Computed values

## TaNbPd in P4/nmm, -4.5% biaxial strain in the (001) plane
r²SCAN results
cell volume per atom: 16.4 Å³ per atom

## In3NAsSb in Cm, Cm order with 67% unlike pairs
GGA-PBEsol results
E_f: 0.10 eV per atom

## triclinic C4F4S3 in P-1
r²SCAN+D3(BJ) results
E_f: -0.53 eV per atom

## trigonal ordered HgSe0.375Te0.625 in P3m1
MS-PBEl results
remark: doubtful: it includes the strain energy of another functional's geometry
E_f: -0.19 eV per atom

## tetragonal ordered Cd0.5Zn0.5Se0.5Te0.5 in P4/nmm
LAK results
DOS within ~0.2 eV of EF: 0.239 states/eV per atom

## MnFe2Co in I4/mmm
r²SCAN results
remark: doubtful: it includes the strain energy of another functional's geometry
E_f: 0.26 eV per atom

## Heusler SnNi2Lu in Fm-3m, at the lattice parameters of UNi2Sn
CHGNet 0.3.0 (machine-learned potential) results
stiffness matrix element C11: 124.2 GPa
stiffness matrix element C12: 105.3 GPa
stiffness matrix element C44: -230.1 GPa

## rhombohedral In2CO in R-3m, (0001) biaxial strain, ε = +0.8%
r²SCAN results
a-axis lattice constant: 3.505 angstrom
lattice parameter c: 33.84 angstrom
crystallographic density Dx: 7.131 g/cc
average nearest-neighbour interatomic distance: 2.245 angstrom
minimum first-shell distance around In: 2.174 angstrom
longest In–X distance (X = first-shell neighbor): 2.507 angstrom